Simulation summary

BiSbO3 [Pna2_1, orthorhombic], [100] axis strained uniaxially by +1.5%; PBEsol (remark: without LO-TO splitting); highest zone-center phonon: 633 cm⁻¹
Sr2Ru4Si2AsP [Amm2]; HSE06 (remark: without LO-TO splitting); highest zone-center phonon: 417 cm⁻¹
Ca2Mg3La [P4/mmm]; SevenNet-0 (machine-learned potential) (remark: without LO-TO splitting); highest zone-center phonon: 171 cm⁻¹
InAl3AsSb3 [Cm, monoclinic], at 2 GPa; HSE06 (remark: without LO-TO splitting); highest zone-center phonon: 365 cm⁻¹
Pb3MgSe4 [R-3m, rhombohedral]; GFN1-xTB (tight binding) (remark: without LO-TO splitting); highest zone-center phonon: 210 cm⁻¹
Ga3AlPN3 [Pm, monoclinic], +1.6% strain along [100], no Poisson relaxation; SevenNet-0 (machine-learned potential) (remark: without LO-TO splitting); highest zone-center phonon: 504 cm⁻¹
Ba4Mg2CuAuSn4 [Imm2, orthorhombic]; r²SCAN (remark: without LO-TO splitting); highest zone-center phonon: 273 cm⁻¹
NbW3Mo2C3 [P3m1, trigonal]; PBEsol (remark: without LO-TO splitting); highest zone-center phonon: 658 cm⁻¹